First-principles data

formula & system & method & remark & result \\
\hline
oxygen vacancy with an added chlorine atom near the interface of amorphous HfO$_{2}$ deposited on monolayer WS$_{2}$ & 1.1 Å from interface 1 on the amorphous HfO$_{2}$ side & HISS & one site in one model; the defect moves or rebonds away from this site; a lower structure may be missing; not checked against measurements & binding energy relative to a free Cl atom, positive if bound, Fermi level at the valence-band top of 1L WS$_{2}$ 1.04 eV; energy released on binding a free Cl atom, Fermi level at the middle of the monolayer WS$_{2}$ band gap 2.12 eV; E$_{b}$ relative to an isolated Cl atom (positive if bound), E$_{F}$ at the conduction-band minimum of monolayer WS$_{2}$ 3.20 eV \\
a Ge dangling bond (backed by three Ge) with added Cl near the interface of SiO2 on Ge(001) & 1.0 Å into the Ge from interface 2 & HISS & one site in one model; the site was built around H, so may be tight; a lower structure may be missing; not checked against measurements & energy required to remove the Cl atom to a free neutral atom at fixed defect charge 0 3.15 eV; binding energy E$_{b}$ with respect to a free Cl atom (E$_{F}$ at the Ge VBM, E$_{b}$ > 0 if bound) 3.15 eV; energy required to remove Cl as a free atom with E$_{F}$ at the center of the Ge bandgap 2.89 eV; binding energy relative to an isolated Cl atom with the Fermi level at the Ge conduction band minimum (positive = bound) 2.42 eV \\
C dangling bond with three Si neighbors and an added Cl atom near the polar 4H-SiC/SiO$_{2}$ interface & interface 2 (SiO$_{2}$ on the carbon face, (000$\bar{1}$), of 4H-SiC), 0.9 Å into the 4H-SiC & HISS & one site in one model; the site was built around H, so may be tight; a lower structure may be missing; not checked against measurements & energy required to remove the Cl atom to a free neutral atom at fixed defect charge 0 0.71 eV; binding energy relative to an isolated Cl atom (positive if bound) with the Fermi level at the 4H-SiC valence band maximum 0.71 eV; Cl removal energy referenced to the free atom at E$_{F}$ = (E$_{c}$ + E$_{v}$)/2 of 4H-SiC (positive if bound) 0.71 eV; E$_{b}$ vs. free Cl atom (E$_{F}$ = E$_{c}$ of 4H-SiC, > 0 if bound) -0.69 eV \\
an O vacancy with added Cl near the interface of amorphous Al2O3 on amorphous SiO2 & 1.2 Å into the amorphous Al2O3 from interface 1 & HSE & one site in one model; includes a wider rearrangement of the stack; not checked against measurements & energy required to remove the Cl atom to a free neutral atom at fixed defect charge +1 4.11 eV; energy required to remove the Cl atom to a free neutral atom at fixed defect charge 0 2.87 eV; binding energy with respect to atomic Cl (positive = exothermic binding) at E$_{F}$ = E$_{C}$ of amorphous Al$_{2}$O$_{3}$ 3.93 eV \\